## bare rutile TiO2(110), surface O atom (bonded to 3 Ti, and to Ti of the adsorbate; 1.2 Å below the adsorbate-free surface's top heavy atom) beside the adsorbed product of the step TiCl4 → TiCl3* + Cl*, coverage 0.87 per nm²
r2SCAN+rVV10 results
remark: the product may have lower forms
O-Ti bond length (min): 1.97 angstrom
distance from O to its farthest bonded Ti neighbor: 2.17 angstrom
surface–adsorbate O–Ti bond length: 2.24 angstrom